r²SCAN predicts that SrNiCuGa (No. 160) has a Ni–Ga nearest-neighbor distance of 2.43 Å, a Cu–Ga nearest-neighbor distance of 2.46 Å and a Sr–Ni nearest-neighbor distance of 2.95 Å.

r²SCAN+rVV10 predicts that ordered Ba0.5Ca0.5Te (No. 141) has a Ca–Te nearest-neighbor distance of 3.15 Å and a Ba–Te nearest-neighbor distance of 3.38 Å.